Relaxed structures from a DFT study of the reaction PH2C(CH3)3(g) → PH2* + C(CH3)3* (dissociative adsorption) at two neighbouring rebonded atoms at a step's foot (bare Si and bare Si) on otherwise H-covered Si(001)-2×1 with rebonded SB steps

They can include metastable forms and reference structures, such as a clean host or a free molecule. Learned potentials proposed many of the starting structures, and made any amorphous part.

A slab (C4H101PSi204), relaxed in r2SCAN+rVV10 with the first 128 atoms held:
310
Lattice="15.3748 0 0 0 30.7495 0 0 0 25" pbc="T T F"
H 1.922 0.789 6
H 5.766 0.789 6
H 9.609 0.789 6
H 13.453 0.789 6
H 1.922 3.055 6
H 5.766 3.055 6
H 9.609 3.055 6
H 13.453 3.055 6
H 1.922 4.633 6
H 5.766 4.633 6
H 9.609 4.633 6
H 13.453 4.633 6
H 1.922 6.899 6
H 5.766 6.899 6
H 9.609 6.899 6
H 13.453 6.899 6
H 1.922 8.476 6
H 5.766 8.476 6
H 9.609 8.476 6
H 13.453 8.476 6
H 1.922 10.742 6
H 5.766 10.742 6
H 9.609 10.742 6
H 13.453 10.742 6
H 1.922 12.32 6
H 5.766 12.32 6
H 9.609 12.32 6
H 13.453 12.32 6
H 1.922 14.586 6
H 5.766 14.586 6
H 9.609 14.586 6
H 13.453 14.586 6
H 1.922 16.164 6
H 5.766 16.164 6
H 9.609 16.164 6
H 13.453 16.164 6
H 1.922 18.43 6
H 5.766 18.43 6
H 9.609 18.43 6
H 13.453 18.43 6
H 1.922 20.007 6
H 5.766 20.007 6
H 9.609 20.007 6
H 13.453 20.007 6
H 1.922 22.273 6
H 5.766 22.273 6
H 9.609 22.273 6
H 13.453 22.273 6
H 1.922 23.851 6
H 5.766 23.851 6
H 9.609 23.851 6
H 13.453 23.851 6
H 1.922 26.117 6
H 5.766 26.117 6
H 9.609 26.117 6
H 13.453 26.117 6
H 1.922 27.695 6
H 5.766 27.695 6
H 9.609 27.695 6
H 13.453 27.695 6
H 1.922 29.961 6
H 5.766 29.961 6
H 9.609 29.961 6
H 13.453 29.961 6
Si 1.922 1.922 6.968
Si 5.766 1.922 6.968
Si 9.609 1.922 6.968
Si 13.453 1.922 6.968
Si 1.922 5.766 6.968
Si 5.766 5.766 6.968
Si 9.609 5.766 6.968
Si 13.453 5.766 6.968
Si 1.922 9.609 6.968
Si 5.766 9.609 6.968
Si 9.609 9.609 6.968
Si 13.453 9.609 6.968
Si 1.922 13.453 6.968
Si 5.766 13.453 6.968
Si 9.609 13.453 6.968
Si 13.453 13.453 6.968
Si 1.922 17.297 6.968
Si 5.766 17.297 6.968
Si 9.609 17.297 6.968
Si 13.453 17.297 6.968
Si 1.922 21.14 6.968
Si 5.766 21.14 6.968
Si 9.609 21.14 6.968
Si 13.453 21.14 6.968
Si 1.922 24.984 6.968
Si 5.766 24.984 6.968
Si 9.609 24.984 6.968
Si 13.453 24.984 6.968
Si 1.922 28.828 6.968
Si 5.766 28.828 6.968
Si 9.609 28.828 6.968
Si 13.453 28.828 6.968
Si 0 1.922 8.327
Si 3.844 1.922 8.327
Si 7.687 1.922 8.327
Si 11.531 1.922 8.327
Si 0 5.766 8.327
Si 3.844 5.766 8.327
Si 7.687 5.766 8.327
Si 11.531 5.766 8.327
Si 0 9.609 8.327
Si 3.844 9.609 8.327
Si 7.687 9.609 8.327
Si 11.531 9.609 8.327
Si 0 13.453 8.327
Si 3.844 13.453 8.327
Si 7.687 13.453 8.327
Si 11.531 13.453 8.327
Si 0 17.297 8.327
Si 3.844 17.297 8.327
Si 7.687 17.297 8.327
Si 11.531 17.297 8.327
Si 0 21.14 8.327
Si 3.844 21.14 8.327
Si 7.687 21.14 8.327
Si 11.531 21.14 8.327
Si 0 24.984 8.327
Si 3.844 24.984 8.327
Si 7.687 24.984 8.327
Si 11.531 24.984 8.327
Si 0 28.828 8.327
Si 3.844 28.828 8.327
Si 7.687 28.828 8.327
Si 11.531 28.828 8.327
Si 0.001 3.844 9.63
Si 3.845 3.844 9.63
Si 7.686 3.844 9.629
Si 11.529 3.844 9.63
Si 3.879 11.528 9.616
Si 7.653 11.53 9.609
Si 11.544 11.526 9.616
Si 15.358 11.524 9.619
Si 3.863 26.911 9.615
Si 7.668 26.911 9.615
Si 11.55 26.91 9.616
Si 15.355 26.91 9.616
Si 3.875 15.379 9.669
Si 7.661 15.38 9.67
Si 11.552 15.379 9.669
Si 15.352 15.379 9.67
Si 3.877 19.218 9.71
Si 7.654 19.218 9.71
Si 11.563 19.218 9.711
Si 15.342 19.218 9.711
Si 3.869 23.056 9.668
Si 7.662 23.056 9.669
Si 11.556 23.056 9.669
Si 15.35 23.056 9.669
Si 0.005 7.717 9.791
Si 3.859 7.719 9.797
Si 7.677 7.716 9.793
Si 11.524 7.72 9.794
Si 3.846 30.719 9.795
Si 7.685 30.719 9.794
Si 11.533 30.719 9.795
Si 15.373 30.719 9.795
Si 1.923 3.844 10.945
Si 5.766 3.848 10.946
Si 9.608 3.847 10.945
Si 13.452 3.84 10.943
Si 1.934 11.5 10.857
Si 9.593 11.504 10.852
Si 1.922 26.939 10.869
Si 9.609 26.94 10.869
Si 5.771 11.562 10.977
Si 13.448 11.575 10.962
Si 1.926 15.379 10.951
Si 9.607 15.374 10.956
Si 1.923 19.216 11.006
Si 9.608 19.216 11.007
Si 1.922 23.055 10.953
Si 9.609 23.055 10.953
Si 5.765 26.857 10.958
Si 13.453 26.856 10.958
Si 5.768 15.411 11.08
Si 13.451 15.425 11.071
Si 5.765 23.007 11.073
Si 13.453 23.007 11.073
Si 1.929 7.757 11.226
Si 9.6 7.777 11.23
Si 13.453 7.762 11.231
Si 5.765 19.214 11.173
Si 13.452 19.215 11.174
Si 1.922 30.679 11.235
Si 5.766 30.66 11.246
Si 9.609 30.68 11.235
Si 13.452 30.658 11.246
Si 5.77 7.807 11.262
Si 1.939 13.391 12.158
Si 9.575 13.386 12.164
Si 1.922 25.042 12.161
Si 9.609 25.042 12.161
Si 13.461 13.466 12.341
Si 1.925 17.266 12.303
Si 9.604 17.265 12.303
Si 1.922 21.166 12.304
Si 9.608 21.166 12.303
Si 5.766 24.965 12.337
Si 13.453 24.965 12.338
Si 1.924 2.01 12.429
Si 5.766 2.005 12.426
Si 9.607 2.012 12.428
Si 13.453 2.003 12.429
Si 1.926 5.681 12.427
Si 5.767 5.697 12.419
Si 9.601 5.69 12.42
Si 13.455 5.681 12.426
Si 5.791 13.455 12.35
Si 1.956 9.849 12.504
Si 9.448 9.871 12.502
Si 1.922 28.587 12.526
Si 9.609 28.588 12.526
Si 5.86 9.894 12.602
Si 13.483 9.851 12.561
Si 5.768 17.266 12.551
Si 13.453 17.267 12.558
Si 5.766 21.162 12.554
Si 13.453 21.161 12.556
Si 5.766 28.557 12.559
Si 13.453 28.556 12.56
Si 11.458 13.165 13.547
Si 0 2.638 13.643
Si 3.847 2.642 13.642
Si 7.685 2.643 13.642
Si 11.53 2.641 13.642
Si 0.003 5.05 13.639
Si 3.851 5.053 13.639
Si 7.683 5.054 13.638
Si 11.525 5.053 13.63
Si 11.452 10.653 13.553
Si 7.752 13.046 13.604
Si 0.075 13.139 13.56
Si 3.797 13.118 13.564
Si 0.062 25.302 13.567
Si 3.782 25.302 13.567
Si 7.75 25.302 13.567
Si 11.468 25.301 13.567
Si 0.067 10.644 13.713
Si 3.859 10.613 13.725
Si 0.024 27.8 13.736
Si 3.82 27.801 13.736
Si 7.711 27.801 13.736
Si 11.507 27.8 13.736
Si 0.118 17.178 13.803
Si 3.732 17.176 13.802
Si 7.8 17.17 13.806
Si 11.412 17.18 13.802
Si 0.116 21.254 13.803
Si 3.729 21.253 13.803
Si 7.802 21.252 13.804
Si 11.415 21.253 13.803
Si 7.707 10.495 14.076
Si 8.368 15.036 14.877
Si 0.724 15.067 14.9
Si 3.145 15.056 14.893
Si 10.788 15.074 14.904
Si 0.712 23.367 14.9
Si 3.133 23.367 14.899
Si 8.398 23.367 14.899
Si 10.818 23.367 14.9
H 0 2.117 15.043
H 3.845 2.116 15.04
H 7.688 2.116 15.04
H 11.53 2.125 15.044
H 3.845 5.577 15.038
H 7.69 5.58 15.037
H 11.527 5.584 15.031
H 15.371 5.58 15.038
Si 0.717 19.216 14.98
Si 3.132 19.214 14.978
Si 8.397 19.212 14.977
Si 10.812 19.216 14.981
H 3.79 10.134 15.14
H 0.121 10.154 15.123
H 0.039 28.292 15.146
H 3.804 28.293 15.146
H 7.727 28.293 15.146
H 11.492 28.292 15.146
H 13.721 8.726 15.545
H 10.474 8.53 15.571
P 11.036 9.82 15.645
H 13.551 11.29 16.081
H 9.976 10.551 16.213
H 0.234 15.059 16.313
H 3.62 15.066 16.311
H 7.913 15.07 16.303
H 11.29 15.055 16.314
H 0.229 23.368 16.313
H 3.616 23.368 16.313
H 7.915 23.368 16.313
H 11.302 23.368 16.313
H 0.224 19.216 16.39
H 3.623 19.217 16.389
H 7.907 19.218 16.389
H 11.307 19.216 16.391
H 12.773 7.593 16.524
C 13.285 8.558 16.531
C 12.339 9.689 16.944
C 13.064 11.035 17.024
H 14.106 8.5 17.249
H 12.381 11.846 17.288
H 13.836 10.98 17.794
H 11.092 8.427 18.218
C 11.658 9.359 18.274
H 10.984 10.156 18.593
H 12.425 9.238 19.043
